{"formula": "KRb₃Br₃ClF₄", "sg": "Amm2, No. 38", "xc": "DFT (LDA)", "remark": "doubtful: it includes the strain energy of another functional's geometry", "energy of mixing from KRb3Cl4F4 and KRb3Br4F4 in the Amm2 structure [meV/atom]": 3.541}